Computed values

When a (101)-oriented surface of Tl2MnCl2Br4 (space group I4/mmm) (22.8 Å thick) is calculated with DFT-r2SCAN, the calculated E_gap is 0.6 eV.

We ran DFT (LDA) on a (100)-oriented surface of CaCu2GeSe4 (space group I-42m) (12.2 Å thick) and found that its calculated minimum vertical band gap is 0.944 eV.

When a (100)-oriented surface of Y4Al2O (space group I4/mmm) (9.1 Å thick) is calculated with DFT-r2SCAN, the surface energy is 1.2 J/m².

We ran DFT-PBEsol on Ba2Au3 (space group Cmcm) and found that its average DOS within approximately ±0.4 eV of the Fermi level is 0.501 states/eV per atom.

When a (11-20)-oriented surface of CaMg5As4 (space group P-3m1) (6.4 Å thick) is calculated with HISS, the calculated minimum vertical band gap is 1.513 eV.

We ran DFT-HSE06 on the (001) surface of BaIrAs2 (space group Cmcm) (11.3 Å film) and found that its E_vac − E_F is 3.3 eV.

When Si4Sn3Ge (space group P-43m) is calculated with DFT (LDA), the average DOS within approximately ±0.4 eV of the Fermi level is 0.046 states/eV per atom, the shear modulus (VRH average) is 46.47 GPa, the isotropic Young's modulus in the Voigt–Reuss–Hill (VRH) scheme is 114.1 GPa, the elastic modulus C11 is 115.7 GPa, the elastic modulus C12 is 46.92 GPa and the elastic modulus C44 is 56.84 GPa.

We ran DFT-r2SCAN on substitutional W on the Ti site (WTi) in Ti4N5 (space group I4/m) (on 1 of 16 sublattice sites) and found that its cell parameter a is 6.657 Å, its c is 4.141 Å, its average distance from the dopant site to its 6 nearest neighbors is 2.082 Å and its relative change in volume per atom is 0.181 %.